As/CF3/CN-terminated Ge(111) (1:1:1); VASP (PBE); grafting energy 0.257 eV per site; ionisation potential 6.78 eV
⅔ H + ⅓ Br on Si(111) at −1% strain; DFT-PBEsol; grafting energy -0.257 eV per site